Calculated properties

[PET-OMat-S (machine-learned potential)] rhombohedral In4Al3P3As4 [#160]: elastic constant C44 = 28.91 GPa
[MACE-MPA-0 (machine-learned potential)] tetragonal AgCu2Ga [#123] (remark: doubtful: it relaxed to a cell whose proportions differ from the given one's by over 8%): elastic constant C44 = 55.59 GPa, Poisson's ratio (Hill average) = 0.415
[PET-MAD-S 1.6+D3(BJ) (machine-learned potential)] trigonal In2GaP2Sb [#156]: elastic constant C44 = 25.33 GPa, Poisson's ratio (Hill average) = 0.295, Vickers hardness (empirical estimate) = 4.378 GPa, longitudinal speed of sound in a polycrystal = 4.423 km/s, transverse speed of sound in a polycrystal = 2.386 km/s, elastic Debye temperature = 266.8 K
[MACE-MPA-0 (machine-learned potential)] 2H-CuScO2 [P63/mmc]: elastic constant C44 = 15.00 GPa, Poisson's ratio (Hill average) = 0.366, longitudinal speed of sound in a polycrystal = 6.583 km/s, transverse speed of sound in a polycrystal = 3.023 km/s, elastic Debye temperature = 430.6 K
[MACE-MPA-0 (machine-learned potential)] PbTiO2Te [P4/mmm]: elastic constant C44 = 5.19 GPa, Poisson's ratio (Hill average) = 0.306
[MACE-MPA-0 (machine-learned potential)] trigonal ordered W0.5Mo0.5N [#156]: elastic constant C44 = 41.06 GPa, Poisson's ratio (Hill average) = 0.382, longitudinal speed of sound in a polycrystal = 5.019 km/s, transverse speed of sound in a polycrystal = 2.193 km/s, elastic Debye temperature = 323.5 K
[PET-OMAD-S+D3(BJ) (machine-learned potential)] rhombohedral ScBi2SbS6 [#160]: elastic constant C44 = 27.19 GPa
[MACE-MPA-0 (machine-learned potential)] rhombohedral RuNiSi4 [#166]: elastic constant C44 = 21.37 GPa, Poisson's ratio (Hill average) = 0.443, longitudinal speed of sound in a polycrystal = 5.830 km/s, transverse speed of sound in a polycrystal = 1.861 km/s, elastic Debye temperature = 259.4 K